Computed values

monoclinic zirconia, Sr_Zr–V_O complex, charge +1, spin 1/2, on the O site with 3 Zr at a mean 2.09 Å, about C1 symmetry, nucleus: Zr with 7 O at 2.04 to 2.19 Å, 2.17 Å from the atom with the most spin
functional: PBEsol on HSE06 geometries
remark: this charge is never the stable one; the isotropic part lacks core polarization
anisotropic component (A∥ − A_iso)/2 of the ⁹¹Zr hyperfine tensor: -0.62 MHz

zirconium silicate (ZrSiO4) (space group I4_1/amd, #141), P_Si–V_Si complex, charge 0, spin 1/2, about Cs symmetry, nucleus: Zr with 8 O at 2.11 to 2.27 Å, 4.83 Å from the atom with the most spin
functional: PBEsol on HSE06 geometries
remark: the isotropic part lacks core polarization
anisotropic component (A∥ − A_iso)/2 of the ⁹¹Zr hyperfine tensor: 0.02 MHz

HfZrO4 (space group Pc), Al on Zr's site next to interstitial H, polar orthorhombic phase, Hf and Zr in alternate (001) planes, charge +1, spin 1/2, about C1 symmetry, nucleus: Zr with 7 O at 2.04 to 2.25 Å, 2.04 Å from the atom with the most spin
functional: r²SCAN on HSE06 geometries
remark: a lower, rearranged state exists; the isotropic part lacks core polarization; in a test radical the isotropic part was over 25% off the all-electron value
anisotropic component (A∥ − A_iso)/2 of the ⁹¹Zr hyperfine tensor: 0.60 MHz

monoclinic hafnium oxide (space group P2_1/c, #14), Ti_Hf–Zr_Hf complex, charge -2, spin 1, about C1 symmetry, nucleus: Zr with 7 O at 1.96 to 2.31 Å, part of the defect, 3.91 Å from the atom with the most spin
functional: PBEsol on HSE06 geometries
remark: hardly checked against measurements for such a metal; the isotropic part lacks core polarization
anisotropic component (A∥ − A_iso)/2 of the ⁹¹Zr hyperfine tensor: 0.84 MHz

wurtzite AlN (space group P63mc), Sc on Al's site next to Zr on Al's site, charge -1, spin 1, about Cs symmetry, nucleus: Zr with 5 N at 2.09 to 2.71 Å, part of the defect and with the most spin
functional: r²SCAN on HSE06 geometries
remark: hardly checked against measurements for such a metal; the orbital term is left out, and may be large; the isotropic part lacks core polarization; in a test radical the isotropic part was over 25% off the all-electron value
anisotropic component (A∥ − A_iso)/2 of the ⁹¹Zr hyperfine tensor: -6.36 MHz

cubic yttrium oxide, Si_Y–Zr_Y complex, charge +1, spin 1/2, on the Y site with 6 O at a mean 2.28 Å and the Y site with 6 O at a mean 2.28 Å, about C1 symmetry, nucleus: Zr with 6 O at 2.05 to 2.76 Å, part of the defect and with the most spin
functional: DD-PBE0 on HSE06 geometries
remark: hardly checked against measurements for such a metal; this charge is never the stable one; the orbital term is left out, and may be large; the isotropic part lacks core polarization
anisotropic component (A∥ − A_iso)/2 of the ⁹¹Zr hyperfine tensor: -13.0 MHz